First-principles data

half-monolayer (2×1) phase of O in triply coordinated sites on Mo(110), Cl atom (in Cl2Ti; bonded to Ti, and to Mo of the surface) of reacted TiCl4 (split into Cl2Ti (on Mo and O) and 2 × Cl (on Mo)), θ = 0.89 nm⁻²
functional: r2SCAN+rVV10
remark: other products may be lower
d_Cl-Ti: 2.33 Å
chlorine–molybdenum bond distance to the surface: 2.53 Å
height along the surface normal, measured from the adsorbate-free slab's topmost heavy atom: 1.4 Å

clean C54 TiSi2(001) surface, Cl atom (bonded to Ti of the surface) of reacted ClF3 (split into Cl (on Ti) and 3 × F (on Ti)), θ = 0.64 nm⁻²
functional: r2SCAN+rVV10
remark: the thin slab distorts; the surface is metastable, as it has a lower form; other products may be lower
chlorine–titanium bond distance to the surface: 2.25 Å
height along the surface normal, measured from the adsorbate-free slab's topmost heavy atom: 2.3 Å

clean α-Al2O3(0001) surface, Cl atom (bonded to Ti) of intact adsorbed TiCl4, θ = 0.73 nm⁻²
functional: r2SCAN+rVV10
remark: partly dissociated, with a bond stretched by over 18%
d_Cl-Ti: 2.28 Å
height along the surface normal, measured from the adsorbate-free slab's topmost heavy atom: 2.5 Å

bare NiSi(010), in the setting Pnma, whose b is the shortest axis, Cl atom (bonded to Ti, and to Ni of the surface) of intact adsorbed TiCl4, coverage 0.89 per nm²
functional: r2SCAN+rVV10
remark: the thin slab distorts; the surface is metastable, as it has a lower form; may be in another magnetic state; at best metastable, as a reacted form is lower
d_Cl-Ti: 2.35 Å
chlorine–nickel bond distance to the surface: 2.28 Å
height along the surface normal, measured from the adsorbate-free slab's topmost heavy atom: 2.4 Å

pristine anatase TiO2(101), Cl atom (bonded to Ti of the surface) of reacted MoOCl4 (split into Cl3MoO (on O and Ti) and Cl (on Ti)), θ = 0.86 nm⁻²
functional: r2SCAN+rVV10
remark: other products may be lower
chlorine–titanium bond distance to the surface: 2.27 Å
height along the surface normal, measured from the adsorbate-free slab's topmost heavy atom: 1.6 Å

bare Ir(111) surface, Cl atom (in Cl2Ti; bonded to Ti, and to Ir of the surface) of the adsorbed product of the step TiCl3* → TiCl2* + Cl* (earlier: TiCl4 dissociates at its bond to Cl), θ = 0.98 nm⁻²
functional: r2SCAN+rVV10
remark: the product may have lower forms
d_Cl-Ti: 2.31 Å
chlorine–iridium bond distance to the surface: 2.53 Å
height along the surface normal, measured from the adsorbate-free slab's topmost heavy atom: 2.6 Å